DFT results

[rigid-ion Morse (force field)] ordered LiAlSi1.5Ge0.5O6 [No. 1]: B_0 = 143 GPa
[WC] tantalum(IV) sulfide, neutral sulfur vacancy (V_S) in a sheet, 36-atom cell (remark: doubtful): DOS near E_F (about ±0.4 eV) = 0.458 states/eV per atom
[BLYP] rhombohedral elemental bismuth [No. 166], (10-11) slab, 15.1 Å film (remark: doubtful): DOS near E_F (about ±0.2 eV) = 0.216 states/eV per atom
[DFT-PBEsol] HfNb8N9 [Imm2], close pair: pair interaction energy (negative = attractive) = 0.063 eV
[DFT-PBEsol] RbCd4As3 [No. 166], carbon replacing arsenic (C_As) (4-fold site), 8.33% C: DOS near E_F (about ±0.4 eV) = 0.139 states/eV per atom
[SevenNet-0 (machine-learned potential)] 4H-tin(IV) sulfide [No. 186], ultrathin sheet, 1 layer (remark: doubtful: it includes the strain energy of another functional's geometry): ΔH_f = -0.39 eV atom⁻¹
[MACE-MPA-0 (machine-learned potential)] scandium orthoniobate [No. 15]: ΔH_f = -3.14 eV atom⁻¹
[HSE06@PBE] Cd2ZnS2Se [No. 119], (100) slab, 8.1 Å film: calculated energy gap = 2.44 eV
[DFT-r2SCAN] Ge3N4 [P31c], neutral N vacancy (site 3 of 4), 28-atom cell, Ge-rich (remark: doubtful): ΔE_f = 2.78 eV
[DFT (LDA)] InAl2Sb3 [No. 156], (11-20) slab, 6.7 Å film: calculated energy gap = 0.19 eV
[DFT-PBEsol] ThAgPO, (100)-cut slab, about 8 Å thick (on the ordered crystal's own axes), with Zr for the outermost Th: mean distance to the closest neighbouring atom = 2.324 angstrom, geometric thickness (center to center of the outermost atoms) = 5.934 angstrom, shortest interatomic distance between a substituted site and the remainder of the film = 1.938 angstrom
[DFT-PBE] FeSb [P63/mmc], (11-20) surface, 4.0 Å film (remark: doubtful): net spin moment = 1.01 μB/atom